First-principles data

bare Cu(111), reaction Hf(NMe2)4 → Hf(NMe2)3* + NMe2* (Hf(NMe2)4 = tetrakis(dimethylamido)hafnium) at a full inhibitor layer of methanethiol (bound by MeSH → CH3S* + ½ H2; 6.1 per nm²), less one molecule per cell,, 1.48 nm² cell, gas at 10 Pa / transition-state theory on optB88-vdW//r²SCAN+rVV10 (remark: not checked against measurements; the inhibitors move aside, over an unknown barrier; with estimated vibrations) / log k (base 10, k in s⁻¹) for the surface reaction from the adsorbed state at 250 °C: 6.0
SiOCH, modeled as methylated amorphous SiO2 with 2.8 Si-CH3 and 1.4 OH per nm², reaction O-H* + RuCpEt(CO)2 → O-Ru(C5H5)(CO)2* + C2H6 (RuCpEt(CO)2 = dicarbonyl(cyclopentadienyl)(ethyl)ruthenium), supercell area 1.45 nm², p_gas = 10 Pa / transition-state theory on rev-vdW-DF2//r²SCAN+rVV10 (remark: this method missed its lab check on sticking probabilities; a lower path may exist; one patch of a glass that a learned potential made; the slab may have a lower form; with estimated vibrations) / log k (base 10, k in s⁻¹) for the surface reaction from the adsorbed state at 250 °C: -0.9
clean (0001) facet of Co, reaction Mo(C6H6)2 → Mo(C6H6)* + C6H6*, supercell area 0.84 nm², p_gas = 10 Pa / transition-state theory on rev-vdW-DF2//r²SCAN+rVV10 (remark: this method missed its lab check on sticking probabilities; a higher saddle may lie on the way; crowded by its periodic images; the adsorbed molecule has a nearly broken bond; the saddle covers only part of the step; with estimated vibrations) / log k (base 10, k in s⁻¹) for the surface reaction from the adsorbed state at 250 °C: 2.4
Mo(110), with half a layer of O in threefold hollows (2×1), reaction Hf(NMe2)4 → C8H23HfN4* + H* (by C-H scission, with the H going to the surface's O; Hf(NMe2)4 = tetrakis(dimethylamido)hafnium), 1.12 nm² cell, gas at 10 Pa / transition-state theory on rev-vdW-DF2//r²SCAN+rVV10 (remark: this method missed its lab check on sticking probabilities; crowded by its periodic images; other bonds change too; the adsorbed molecule has a nearly broken bond; with estimated vibrations) / log k (base 10, k in s⁻¹) for the surface reaction from the adsorbed state at 250 °C: 0.0
bare C54-TiSi2(001), reaction aniline → C6H6N* + H* (by C-H scission), 1.57 nm² cell, gas at 10 Pa / transition-state theory on optB88-vdW//r²SCAN+rVV10 (remark: r2SCAN+rVV10 missed its lab check on sticking probabilities; includes a rearrangement of the surface; the slab has a lower form; with estimated vibrations) / log k (base 10, k in s⁻¹) for the surface reaction from the adsorbed state at 250 °C: 0.6
amorphous Al2O3 surface bearing 7.2 OH groups per nm², reaction O-[C3H9Si]* + HfCl4 → O-HfCl3* + [C3H9Si]Cl at a full inhibitor layer of (dimethylamino)trimethylsilane (bound by SiMe3(NMe2) + H* → SiC3H9* + C2H7N; 2.7 per nm²), supercell area 1.11 nm², p_gas = 10 Pa / transition-state theory on optB88-vdW//r²SCAN+rVV10 (remark: not checked against measurements; one patch of a glass that a learned potential made; the slab has a lower form; with estimated vibrations) / log k (base 10, k in s⁻¹) for the surface reaction from the adsorbed state at 250 °C: 1.7
native oxide of tungsten, modeled as amorphous WO3 with 4.1 OH per nm², reaction MoF6 → MoF5* + F*, supercell area 1.46 nm², p_gas = 10 Pa / transition-state theory on rev-vdW-DF2//r²SCAN+rVV10 (remark: this method missed its lab check on sticking probabilities; from a constrained structure, not a true saddle; one patch of a glass that a learned potential made; with estimated vibrations) / log k (base 10, k in s⁻¹) for the surface reaction from the adsorbed state at 250 °C: 12.8 / log10 of the reverse rate constant in s⁻¹ at 250 °C: 10.4 / log10 of the forward rate per site in s⁻¹ at 250 °C, ignoring the reverse reaction: 4.0
TiN (100), bare, reaction [C5H7O2]* + Ru(chd)(CO)3 → [C5H7O2]Ru(chd)(CO)2* + CO (Ru(chd)(CO)3 = tricarbonyl(1,3-cyclohexadiene)ruthenium) at a full inhibitor layer of acetylacetone (enol) (bound by Hacac → C5H7O2* + ½ H2; 3.4 per nm²), supercell area 1.78 nm², p_gas = 10 Pa / transition-state theory on rev-vdW-DF2//r²SCAN+rVV10 (remark: not checked against measurements; a structure isn't fully relaxed; from a constrained structure, not a true saddle; its electronic state is in doubt; with estimated vibrations) / log k (base 10, k in s⁻¹) for the surface reaction from the adsorbed state at 250 °C: -43.9
clean (0001) facet of Ru, reaction HfCpCl3 → Hf(C5H5)Cl2* + Cl* (HfCpCl3 = trichloro(cyclopentadienyl)hafnium), supercell area 1.01 nm², p_gas = 10 Pa / transition-state theory on rev-vdW-DF2//r²SCAN+rVV10 (remark: this method missed its lab check on sticking probabilities; the adsorbed molecule has a nearly broken bond) / log k (base 10, k in s⁻¹) for the surface reaction from the adsorbed state at 250 °C: 5.7
amorphous HfO2 surface bearing 6.7 OH groups per nm², reaction O-H* + Hf(NMe2)4 → O-Hf(NMe2)3* + HNMe2 (Hf(NMe2)4 = tetrakis(dimethylamido)hafnium) at a full inhibitor layer of benzenethiol (bound by PhSH + OH* → C6H5S* + H2O; 4.2 per nm²), supercell area 1.19 nm², p_gas = 10 Pa / transition-state theory on rev-vdW-DF2//r²SCAN+rVV10 (remark: not checked against measurements; from a constrained structure, not a true saddle; one patch of a glass that a learned potential made; with estimated vibrations) / log k (base 10, k in s⁻¹) for the surface reaction from the adsorbed state at 250 °C: -20.5
amorphous MoO3 with an OH density of 4.1 nm⁻², as a model of native Mo oxide, reaction HfCl4 → HfCl3* + Cl*, supercell area 1.46 nm², p_gas = 10 Pa / transition-state theory on HSE06-D3(BJ)//r²SCAN+rVV10 (remark: r2SCAN+rVV10 missed its lab check on sticking probabilities; an upper limit; from a constrained structure, not a true saddle; one patch of a glass that a learned potential made; with estimated vibrations) / log k (base 10, k in s⁻¹) for the surface reaction from the adsorbed state at 250 °C: 7.7
bare W(110), reaction [CH2O]* + Hf(MeCp)2Me(OMe) → Me* + [CH2O]Hf(MeCp)2(OMe)* (Hf(MeCp)2Me(OMe) = methoxo(methyl)bis(methylcyclopentadienyl)hafnium) at a full inhibitor layer of trimethoxy(propyl)silane (bound by Si(nPr)(OMe)3 → SiC5H13O2* + CH2O* + ½ H2; 2.0 per nm²), 1.48 nm² cell, gas at 10 Pa / transition-state theory on optB88-vdW//r²SCAN+rVV10 (remark: not checked against measurements; from a constrained structure, not a true saddle; with estimated vibrations) / log k (base 10, k in s⁻¹) for the surface reaction from the adsorbed state at 250 °C: -8.7
amorphous Ta2O5 with 4.7 OH per nm², reaction O-H* + Ru(tmm)(CO)3 → O-Ru(CO)3(tmm·H)* (Ru(tmm)(CO)3 = tricarbonyl(trimethylenemethane)ruthenium) at a full inhibitor layer of (dimethylamino)trimethylsilane (bound by SiMe3(NMe2) + H* → SiC3H9* + C2H7N; 3.9 per nm²), less one molecule per cell,, 1.27 nm² cell, gas at 10 Pa / transition-state theory on ωB97M-V//r²SCAN+rVV10 (remark: not checked against measurements; one patch of a glass that a learned potential made; the slab has a lower form; with estimated vibrations) / log k (base 10, k in s⁻¹) for the surface reaction from the adsorbed state at 250 °C: -3.0
hydroxylated monoclinic ZrO2(-111), with 4.5 bridging OH per nm², reaction [C6H5N]H* + Ru(EtCp)2 → [C6H5N]Ru(EtCp)* + EtCpH (Ru(EtCp)2 = bis(ethylcyclopentadienyl)ruthenium) at a full inhibitor layer of aniline (bound by aniline + OH* → C6H6N* + H2O; 2.3 per nm²), less one molecule per cell,, 1.33 nm² cell, gas at 10 Pa / transition-state theory on rev-vdW-DF2//r²SCAN+rVV10 (remark: not checked against measurements; with estimated vibrations) / log k (base 10, k in s⁻¹) for the surface reaction from the adsorbed state at 250 °C: -14.6
a-Si3N4 with an areal density of 4.3 per nm² for NH2 and 4.3 per nm² for NH, reaction [C4H11N]* + MoO2Cl2 → [C4H11N]·MoO2Cl2 at a full inhibitor layer of butylamine (bound by BuNH2 → C4H11N*; 1.7 per nm²), less one molecule per cell,, supercell area 1.16 nm², p_gas = 10 Pa / transition-state theory on rev-vdW-DF2//r²SCAN+rVV10 (remark: not checked against measurements; its edge-sharing tetrahedra may be unusually reactive; one patch of a glass that a learned potential made; the reference layer relaxed to a lower form; the slab has a lower form; with estimated vibrations) / log k (base 10, k in s⁻¹) for the surface reaction from the adsorbed state at 400 °C: -1.2
Si(100)-(2×1), with one Cl on each dimer atom, reaction PH3 → PH2* + H* (opening one of the surface's Si-Si bonds), 1.18 nm² cell, gas at 10 Pa / transition-state theory on HSE06-D3(BJ)//r²SCAN+rVV10 (remark: r2SCAN+rVV10 missed its lab check on sticking probabilities; with estimated vibrations) / log k (base 10, k in s⁻¹) for the surface reaction from the adsorbed state at 250 °C: -6.4